First-principles data

[r2SCAN+U shifted to the HSE06 gap] V5Li3O8 (C2/m): direct absorption coefficient at 589 nm = 6.4 per μm, photovoltaic efficiency limit of a 0.5 μm film from direct optical transitions = 27.8 %
[r2SCAN+rVV10 shifted to the HSE06 gap] CuIBr3 (P-1): direct absorption coefficient at 589 nm = 45 per μm